First-principles data

Task: estimate the RPBE-D3//r²SCAN+rVV10 result for W(NtBu)2(NMe2)2 adsorbed on bare β-Si3N4(0001) (not dissociated, surface concentration 0.67E14 cm-2) (remark: not checked against measurements; partly dissociated, with a bond stretched by over 18%; the surface is metastable, as it has a lower form).
Answer: adsorption energy E_ads (negative = exothermic) -4.68 eV

Task: estimate the rev-vdW-DF2 result for SiH₃N(CH₃)₂ on MnP-type RhSi(011) (axes b < a < c), Si termination, precovered with 7.6 Cl per nm² (supercell area of 1.58 nm²) (remark: this method missed its lab check on clean surfaces; the layer rearranges into a higher form than its reference, and a lower one may exist).
Answer: E_ads (negative if bound) -0.98 eV